Calculated properties

Within r²SCAN on HSE06 geometries, the Mg_Zr–Ta_Zr complex in monoclinic zirconium(IV) oxide (No. 14) (charge 0, spin 1/2, about C1 symmetry, nucleus: Zr with 7 O at 2.06 to 2.26 Å, 2.26 Å from the atom with the most spin) (remark: this charge is never the stable one) is found to have a quadrupole coupling eQVzz/h of ⁹¹Zr of -29.2 MHz and a net spin on the atom (in its Voronoi cell) of -0.014 electrons.